Calculated properties

- low-density amorphous structure of InGaZnO4 at 4.75 grams per cubic centimetre, O atom (bonded to 1 In, 1 Ga and 1 Zn; 3.70 Å from the defect) at interstitial H (charge +1; as a hydroxyl; nearest metals Zn at 2.3 Å, Zn at 2.4 Å, In at 2.6 Å, Zn at 2.7 Å and Ga at 2.9 Å): DFT (r2SCAN) (remark: not checked against measurements; a learned potential made the glass; without the cell's charged background, about 0.2 eV higher per unit of positive charge; with the core hole its sign may differ) initial-state O 1s core-level binding energy shift relative to the O average in the defect-free film 0.25 eV, initial-state chemical shift of the O 1s XPS binding energy from the same atom's defect-free value 0.30 eV